DFT results

[RPBE//rev-vdW-DF2] splitting of CHCO* into co-products CH* and CO* on the (110) face of molybdenum: activation energy from the adsorbed reactant = 0.75 eV
[rev-vdW-DF2] the reaction Ru(chd)(CO)3* → Ru(cyclo[CH2CHCHCHCHCH])(CO)3* + H* on Ru(0001) precovered with 1.3 chd per nm², 1.59 nm² cell, chd: 1,3-cyclohexadiene (remark: this method missed its lab check on clean surfaces' barriers; the search may have missed a lower arrangement of the layer): activation energy from the adsorbed reactant = 0.59 eV, TS energy vs. gas-phase reactant = -3.10 eV, transition-state energy relative to that on the clean surface, both referenced to the gas phase = 0.09 eV
[rev-vdW-DF2] the reaction N2H4* → 2 NH2* on Rh(111) precovered with 4.0 Cl per nm², 1.01 nm² cell (remark: this method missed its lab check on clean surfaces' barriers): activation energy from the adsorbed reactant = 0.48 eV, Ea,rev (from separately adsorbed products) = 1.51 eV, transition-state energy relative to that on the clean surface, both referenced to the gas phase = 0.02 eV